Computed values

O vacancy near the interface of ZrO₂/SiO₂ on Si(001), 0.1 Å into the amorphous ZrO₂ from interface 3, the second SiO₂/ZrO₂ interface, bonded to 1 silicon and 2 zirconium atoms
functional: HSE06 hybrid DFT
remark: one site in one model; this method missed its lab check
isotropic Zr-91 hyperfine coupling of the atom with the most spin (charge state +1): -25.8 MHz